Formula; Space group; System; Method; Formation energy [eV]
Br6 Cs2 Mo1; Fm-3m; He_{i}^0, 36-atom supercell, referenced to the pure elements; PBEsol; 0.24
Lu2 O2 Se1; P63/mmc; V_{Se}^0, 30-atom supercell, referenced to the pure elements; r2SCAN; 4.75